r²SCAN predicts that half-Heusler LiAlSi has a density of 1.99 g/cm³ and a cohesive energy of 3.53 eV/atom.